{"compound": "Ru thermal ALD on Ru(0001) with Ru3(CO)12 as the precursor and O3 as the co-reactant", "system": "doses: 10 Pa for 2 s then 100 Pa for 10 s, with 5 s purges", "method": "a mean-field microkinetic model on rev-vdW-DF2 (worse than guessing on published processes)", "remark": "this model missed its lab check; the model has no sink for the precursor's carbon, so any that stays limits growth; unlimited, CVD-like growth from an endless supply of gas, with solid C favoured", "net GPC (Ru, 300 °C) [atoms/nm²]": 160000, "net GPC (Ru, 400 °C) [atoms/nm²]": 140000}
{"compound": "4H-polytype SiC(000-1) otherwise covered by H", "system": "reaction SiHCl(g) → SiHCl* (addition to dangling bonds; one Si atom bonds to the bare site) at a bare C atom, neighbouring C site occupied by H, cell area 0.98 nm²", "method": "ωB97M-V//r2SCAN+rVV10", "remark": "not checked against measurements", "reaction energy ΔE, separated reactants → product [eV]": -3.00}
{"compound": "diamond cubic Si", "space_group": "Fd-3m", "system": "Y on Si's site, in its lowest form at each charge", "method": "r²SCAN", "lowest eigenvalue of the elastic dipole tensor in charge state 0 (positive for lattice expansion) [eV]": 4.4, "middle principal value of the elastic dipole tensor P_ij at q = 0 (positive = expands the crystal) [eV]": 5.7, "largest principal value of the elastic dipole tensor in charge state 0 (positive for lattice expansion) [eV]": 10.6}
{"compound": "a-InGaZnO4, surface OH number density = 6.9 per nm²", "system": "etch step *Ga + *OH + HF(g) + NH3(g) → *Ga-F + H2O(g) + NH3(g) (HF turning OH into H2O, with NH3 as the proton's relay, with its F going to Ga), cell area 1.16 nm²", "method": "ωB97M-V//r2SCAN+rVV10", "remark": "not checked against measurements; a higher saddle may lie on the way; one patch of a glass that a learned potential made; the product is barely a minimum; the saddle covers only a later part of the step; the saddle covers only part of the step; the surface is metastable, as it has a lower form", "reverse barrier from the adsorbed products [eV]": 0.05}
{"compound": "HfNi3", "space_group": "P63/mmc", "system": "r2SCAN-relaxed structure", "method": "LAK", "average Fermi velocity [×10⁵ m/s]": 4.15}
{"compound": "cleavage of the SiCl2(OAc)–Cl bond in gas-phase SiCl3(OAc)", "method": "r2SCAN-D4//ωB97X-D3(BJ)", "remark": "not checked against measurements", "D_0 [eV]": 4.62}
{"compound": "amorphous ternary oxide containing indium and zinc in a mole ratio of 5 to 1", "system": "O atom (bonded to 3 In and 1 Zn at 2.05 to 2.28 Å), pristine structure from quench run 1", "method": "r2SCAN with semicore states", "remark": "such values missed their lab check; a learned potential made the glass", "C_Q (e²qQ/h) of ¹⁷O [MHz]": -2.96}
{"compound": "O⁻ production by DEA to gas-phase PO2H with P(O)H as the neutral fragment", "method": "r2SCAN-D4//ωB97X-D3(BJ)", "remark": "not checked against measurements", "thermodynamic threshold energy at 0 K [eV]": 4.51}
{"compound": "low quartz (silicon dioxide)", "system": "phosphorus-on-oxygen substitution (P(O)), total spin moment of 1 μB in the +2 charge state and 2 μB in the +1 charge state, with a metastable structure in the +1 charge state", "method": "r²SCAN", "remark": "it has rearranged away from the named sites; this method missed its lab check", "(+/2+) CTL above the VBM [eV]": 1.34, "(+/2+) CTL below the CBM [eV]": 5.27}
{"compound": "w-ZnO:Mg with Mg at 66.7% of cation sites", "system": "(0001) film, in-plane biaxial strain +2%, a single quasi-random Mg32Zn16O48 configuration, best (lowest) unconstrained path found for reversing P in 48 f.u.", "method": "HSE06 on r2SCAN+rVV10 geometries", "computed E_g (at the transition state) [eV]": 4.14}
{"compound": "diamond (carbon)", "system": "substitutional osmium (Os(C)), ground-state configuration in each charge state", "method": "HSE06", "shift of the defect formation energy on -1.5% hydrostatic volume change, q = -1, Fermi level pinned at the valence band maximum [meV]": 636, "shift of the defect formation energy on +1.5% hydrostatic volume change, q = -1, Fermi level pinned at the valence band maximum [meV]": -620, "change in defect formation energy at -2% biaxial strain in the (001) plane, most favorable orientation, charge state -1, Fermi level at the VBM [meV]": 1340, "change in defect formation energy at -1% strain under uniaxial stress along [110] for charge state -1, most favorable orientation, Fermi level at the VBM [meV]": 292, "change in defect formation energy at +1% strain under uniaxial stress along [110] for charge state -1, most favorable orientation, Fermi level at the VBM [meV]": -454}
{"compound": "an isolated pair of neutral Be and Cd atoms", "system": "lowest electronic state found, relative to the separate atoms", "method": "scalar-relativistic PBE0", "remark": "not checked against measurements", "interaction potential at an internuclear distance of 0.125 Å [eV]": 8805.5, "interaction potential at an internuclear distance of 0.15 Å [eV]": 6399.5, "interaction potential at an internuclear distance of 0.2 Å [eV]": 3795.7, "interaction potential at an internuclear distance of 0.25 Å [eV]": 2432.0, "interaction potential at an internuclear distance of 0.3 Å [eV]": 1608.8, "interaction potential at an internuclear distance of 0.35 Å [eV]": 1098.6}
{"compound": "CHC adlayer on the Sc/Si-terminated ScSi(010) surface (c < a < b)", "system": "A = 1.16 nm²", "method": "rev-vdW-DF2", "remark": "the surface itself rearranges", "work function at an adsorbate density of 7.7 nm⁻² [eV]": 4.01, "Δq_Bader per adsorbate (mean, negative for electron gain) at 7.7 nm⁻² [e]": -1.79}
{"compound": "a-Si2N2O", "system": "reaction Si-O + H2O → Si-OH + H-O of one molecule with one Si-O bond, at one 1.67 Å bond picked for a low product, with the attacked Si bonded to 2 O and 2 N, and the leaving O to 2 Si at an angle of 89° to the bond, in the product", "method": "r2SCAN+rVV10", "remark": "a learned potential made the glass; other bonds change too", "leaving-group distance d(Si–O_lg) at the attacked Si [angstrom]": 3.80, "distance of the molecule's oxygen atom from the attacked silicon atom [angstrom]": 1.67, "distance between the attacking molecule's oxygen and the transferring hydrogen [angstrom]": 3.71, "distance between the leaving O and the transferred H [angstrom]": 0.97}
{"compound": "gaseous CH2FCN", "system": "name: fluoroacetonitrile", "method": "r2SCAN-D4//ωB97X-D3(BJ)", "AIE [eV]": 11.94}
{"compound": "clean molybdenum (110) surface", "system": "reaction acetone → C3H5O* + H* (by C-H scission), in-plane cell area 1.12 nm², pressure of the gas 10 Pa", "method": "transition-state theory on optB88-vdW//r2SCAN+rVV10", "remark": "r2SCAN+rVV10 missed its lab check on sticking probabilities; the adsorbed molecule has a nearly broken bond", "log10 of the net turnover frequency in s⁻¹ at 150 °C, neglecting competing reactions": 4.5, "log10 of the net turnover frequency in s⁻¹ at 250 °C, neglecting competing reactions": 4.5, "log10 of the net turnover frequency in s⁻¹ at 350 °C, neglecting competing reactions": 4.4, "log10 of the net turnover frequency in s⁻¹ at 450 °C, neglecting competing reactions": 4.4}
{"compound": "oxygen–osmium neutral-atom pair in isolation", "system": "zero of energy at infinitely separated atoms, lowest electronic state obtained", "method": "scalar-relativistic PBE0", "remark": "not checked against measurements", "interaction potential at an internuclear distance of 0.2 Å [eV]": 9485.9, "interaction potential at an internuclear distance of 0.25 Å [eV]": 5828.6, "interaction potential at an internuclear distance of 0.3 Å [eV]": 3778.1, "interaction potential at an internuclear distance of 0.35 Å [eV]": 2517.2, "interaction potential at an internuclear distance of 0.4 Å [eV]": 1734.6, "interaction potential at an internuclear distance of 0.45 Å [eV]": 1233.0}
{"compound": "vacuum-separated Hf0.5Zr0.5O2 (100) slab containing 3 cation layers and constructed from the monoclinic structure (space group P21/c)", "system": "alternately stacked hafnium and zirconium planes, uncoated", "method": "r2SCAN+rVV10", "remark": "not checked against measurements; it may have no barrier to the lower form; only metastable; the k-mesh can miss a band edge", "electron affinity from the bulk band edge for the surface with the higher vacuum level [eV]": 3.72, "electron affinity χ of the lower-E_vac face, referenced to the bulk conduction band minimum [eV]": 2.56}
{"compound": "polar o-phase (Pca21) HfO2 (001) film with 6 layers of metal ions and vacuum on both sides", "system": "polar axis ∥ c, H2O adsorbed on both sides (3 per side per 26 Å² cell), the positive side losing 1 H⁺ per cell to the negative side", "method": "one-shot HSE06 on r2SCAN+rVV10 orbitals and geometries", "remark": "this method missed its lab check; some molecules are loosely bound and turn easily; sensitive to the arrangement of H; the k-mesh can miss a band edge", "ionisation potential from the bulk valence band maximum at the positively polarised face [eV]": 7.15, "ionisation potential from the bulk valence band maximum at the negatively polarised face [eV]": 6.03}
{"compound": "reaction RhCp(CO)2* → Rh(CO)2* + (Cp)* on Rh(211)", "method": "optB88-vdW//rev-vdW-DF2", "remark": "the same calculation in rev-vdW-DF2 missed its lab check; it probably has a faster way to split; no saddle was found on the path", "E_max(proposed path) − E(gas-phase reactant) [eV]": -4.41}
{"compound": "TS for the homogeneous vapor-phase exchange of ligands that converts WF6 and SiH2Cl2 into WHF5 and SiHCl2F", "system": "S = 0 pathway", "method": "ωB97X-D3(BJ)", "bond-breaking W···F distance [angstrom]": 2.10, "W-F Mayer bond order (breaking bond)": 0.47, "bond-breaking Si···H distance [angstrom]": 1.62, "Si-H Mayer bond order (breaking bond)": 0.48, "distance between the W and H atoms of the bond being made [angstrom]": 1.83, "Mayer bond order between the bond-forming W and H atoms": 0.46}
{"compound": "short-circuited MIM structure (insulator: wurtzite GaN(0001), electrodes: RhAl(110))", "system": "film thickness 8 cation planes, CsCl-type RhAl electrodes strained to the film, sharp interfaces, single domain, plane index increasing in the direction of P", "method": "r2SCAN+rVV10", "remark": "not checked against measurements; the electrode is strained by up to 7.4%", "average cation Bader charge in cation layer 7 [e]": 1.61, "average cation Bader charge in cation layer 8 [e]": 1.30}
{"compound": "SiH4 adsorbed on Si-terminated tetragonal MoSi2(112) precovered with 16.9 Si per nm²", "system": "1.24 nm² cell", "method": "optB88-vdW//rev-vdW-DF2", "remark": "the same calculation in rev-vdW-DF2 missed its lab check on clean surfaces; the surface itself rearranges; the layer rearranges into a lower form than its reference; the layer has a lower arrangement that the search missed", "ΔE_ads (negative for stable adsorption) [eV]": -0.33, "shift in adsorption energy vs. the clean surface (positive if weaker) [eV]": -0.06}
{"compound": "gas-phase reaction RhCp(cod) → RhCp + cod", "system": "cod: 1,5-cyclooctadiene", "method": "CCSD(T)//PBE0-D3(BJ)", "remark": "not checked against measurements", "bond dissociation enthalpy at 298 K [kJ mol⁻¹]": 387.7}
{"compound": "vacancy-compensated Sm-doped HfO2 (monoclinic, P21/c) with 12.5% Sm on cation sites and 3.12% vacancies on O sites", "system": "zero pressure, one Hf28Sm4O62 SQS", "method": "r²SCAN", "remark": "not checked against measurements", "average ion-clamped dielectric constant ε_∞": 4.46}
{"compound": "complex of substitutional iron on the titanium site and one oxygen vacancy at a (100) 180° domain wall in tetragonal PbTiO3", "system": "ab plane clamped to a SrTiO3 substrate, net defect charge +1, positions (0.5, 0.5, 0.5) and (0.5, 0, 0.5) in the non-polar parent unit cell, 65 Å² of wall per defect pair, wall kept flat as it moves", "method": "HSE06 on r2SCAN+rVV10 geometries", "remark": "not checked against measurements; uncorrected for its images' field, which can attract the wall; may not be converged with the cell's length", "migration barrier for the domain-wall step through the defect, easier direction [eV]": 0.288, "E_a for the wall step through the defect, harder direction [eV]": 0.290, "highest overall energy barrier for domain-wall motion past the defect in the easier direction [eV]": 0.717, "maximum cumulative energy rise as the domain wall passes the defect, harder direction [eV]": 0.722}
{"compound": "gas-phase dissociation SH(OMe) → S(OMe) + H", "method": "r2SCAN-D4//ωB97X-D3(BJ)", "remark": "not checked against measurements", "D_0 [eV]": 3.14}
{"compound": "interstitial C at the coincidence interface of C54 TiSi2(001) with Ti-terminated TiN(111)", "system": "most stable site, one solute atom per 1.38 nm², matched at 7:19 surface cells, rotated by 4.2°, TiN strained by -3.1% and -3.6%, with a the shortest axis and c the longest", "method": "r²SCAN", "remark": "an idealized interface, with no sites tried inside the TiN; may not be fully relaxed; the host has moments that may be an artifact; the interface was relaxed in a higher electronic state", "d_min(C-Si) at the C solute [angstrom]": 1.86, "d_min(C-Ti) at the C solute [angstrom]": 2.11, "C solute charge from Bader analysis [e]": -2.61, "Voronoi volume of the C solute [Å^3]": 9.3}
{"compound": "rutile stannic oxide", "system": "oxygen vacancies, neutral charge state, isotropic average", "method": "HSE06 (partly with r2SCAN force constants) + T-matrix and Boltzmann transport", "remark": "the same calculation in r2SCAN missed its lab check; a lower structure may have been missed; this charge state may not be the stable one", "defect concentration at which κ_latt(300 K) is 10% below its defect-free value [cm⁻³]": 1e+19, "defect concentration at which κ_latt(300 K) is 50% below its defect-free value [cm⁻³]": 1.8e+20}
{"compound": "vapor-phase oxidative addition (OA) step PtCl2(CO)2 + CH4 → PtH(CH3)Cl2(CO)2", "method": "transition-state theory with Eckart tunneling on CCSD(T)//ωB97X-D3(BJ)", "remark": "the same calculation in ωB97M-V missed its lab check on rates; may be far slower at low pressure; its basis overbinds saddles with such heavy atoms, so the barrier is probably too low", "log₁₀ of the second-order rate constant (cm³ molecule⁻¹ s⁻¹) in the infinite-pressure limit at 100 °C": -42.1, "log₁₀ of the second-order rate constant (cm³ molecule⁻¹ s⁻¹) in the infinite-pressure limit at 200 °C": -35.8, "log₁₀ of the second-order rate constant (cm³ molecule⁻¹ s⁻¹) in the infinite-pressure limit at 300 °C": -31.7, "log₁₀ of the second-order rate constant (cm³ molecule⁻¹ s⁻¹) in the infinite-pressure limit at 400 °C": -28.7}
{"compound": "β-Si3N4", "space_group": "P63/m", "system": "Au on Si's site, net spin 0 μB at charge -1 and 1 μB at charge -2, in a metastable form at charge -1", "method": "r²SCAN", "remark": "a lower electronic state was found; such values missed their lab check", "structural relaxation energy of the q = -1 state from the atomic positions of the q = -2 state [eV]": 0.58, "Huang–Rhys S of the final charge state -1 after a vertical transition at the geometry of charge state -2": 16, "effective harmonic phonon energy of the q = -1 potential energy curve in the -1/-2 configuration coordinate diagram [meV]": 26, "structural relaxation energy of the q = -2 state from the atomic positions of the q = -1 state [eV]": 0.61, "Huang–Rhys S of the final charge state -2 after a vertical transition at the geometry of charge state -1": 16, "effective harmonic phonon energy of the q = -2 potential energy curve in the -1/-2 configuration coordinate diagram [meV]": 27}
{"compound": "amorphous 4:1:1 indium-gallium-zinc oxide", "system": "O atom (neighbours In at 2.16 Å (which has 6 O), In at 2.17 Å (6 O), In at 2.25 Å (5 O), In at 2.45 Å (6 O)), pristine structure from quench run 3", "method": "HSE06 ΔSCF on r2SCAN geometries", "remark": "not checked against measurements; a learned potential made the glass", "E_B(O 1s) − ⟨E_B(O 1s, defect-free film)⟩ [eV]": -0.17}